{"compound": "tetragonal Zr3Pd4Bi4", "space_group": "I-42m, No. 121", "method": "DFT (r2SCAN)", "m_e* [m0]": 0.30}
{"compound": "tetragonal Li2NiZrO4", "space_group": "I-4m2, No. 119", "method": "r²SCAN+U", "m_e* [m0]": 0.69}
{"compound": "C15H9ClO2", "space_group": "P-1", "method": "r²SCAN+rVV10", "m_e* [m0]": 5.00}
{"compound": "rhombohedral Li2CaMnI6", "space_group": "R3, No. 146", "method": "r²SCAN+U+rVV10", "m_e* [m0]": 3.00}
{"compound": "rhombohedral La2CoPtO6", "space_group": "R-3, No. 148", "method": "r²SCAN+U", "m_e* [m0]": 2.50}
{"compound": "monoclinic C15H11ClO4", "space_group": "P2_1, No. 4", "method": "r²SCAN+rVV10", "m_e* [m0]": 6.90}
{"compound": "monoclinic ZnAl2(SeO3)4", "space_group": "Pc, No. 7", "method": "DFT (r2SCAN)", "m_e* [m0]": 3.20}
{"compound": "monoclinic K2Er2HfSe6", "space_group": "C2/m, No. 12", "method": "r²SCAN+rVV10", "m_e* [m0]": 0.61}
{"compound": "monoclinic ZrTiS4", "space_group": "C2/m, No. 12", "method": "r²SCAN+rVV10", "m_e* [m0]": 0.77}
{"compound": "orthorhombic SrAcCuO4", "space_group": "Cmcm, No. 63", "method": "DFT (r2SCAN)", "m_e* [m0]": 2.10}
{"compound": "tetragonal LaAgTiO4", "space_group": "P4/nmm, No. 129", "method": "DFT (r2SCAN)", "m_e* [m0]": 0.81}
{"compound": "orthorhombic V(SO4)F3", "space_group": "Pbcn, No. 60", "method": "r²SCAN+rVV10", "m_e* [m0]": 3.80}
{"compound": "triclinic P4S10", "space_group": "P-1, No. 2", "method": "r²SCAN+rVV10", "m_e* [m0]": 2.50}
{"compound": "olivine-type CaMnGeO4", "method": "r²SCAN+U", "m_e* [m0]": 0.43}
{"compound": "orthorhombic CsCuZnSe2", "space_group": "Cmme, No. 67", "method": "r²SCAN+rVV10", "m_e* [m0]": 0.45}
{"compound": "triclinic Rb2HgAcF8", "space_group": "P-1, No. 2", "method": "DFT (r2SCAN)", "m_e* [m0]": 26.00}